Computed values

the gas-phase reaction GeCl3(NHMe) → GeHCl3 + HN=CH2 by PBE0-D3(BJ) (remark: not checked against measurements) => reaction enthalpy at 298 K 140.2 kJ/mol, reaction entropy at 298 K and 1 bar 149 J/(mol K)
the gas-phase oxidative addition RhCp + HCl → RhHCpCl by PBE0-D3(BJ)//ωB97X-D3(BJ) (remark: the same calculation in ωB97M-V missed its lab check on transition metals' reaction enthalpies) => reaction enthalpy at 298 K -185.6 kJ/mol
gas-phase reaction BiMe3 + H2O → BiMe2(OH) + CH4 by ωB97M-V//PBE0-D3(BJ) (remark: not checked against measurements) => reaction enthalpy at 298 K -36.8 kJ/mol, Gibbs energy of reaction at 298 K and 1 bar -37 kJ/mol, Gibbs energy of reaction at 500 K and 1 bar -38 kJ/mol, Gibbs energy of reaction at 700 K and 1 bar -37 kJ/mol
gas-phase reaction SiI4 + H2O → SiI3(OH) + HI by CCSD(T)//PBE0-D3(BJ) => reaction enthalpy at 298 K -24.0 kJ/mol